formula & symmetry & case & functional & result & measured \\
\hline
Nb₂MoB₆ & #166 & - & PET-OMAD-S (machine-learned potential) & formation energy per atom -0.63 eV/atom & - \\
cubic cadmium telluride & - & +2.4% biaxial strain parallel to (001) & PBE0 & computed direct band gap 1.945 eV & unstrained CdTe (cubic, F-43m): band gap 1.44 eV (direct) \\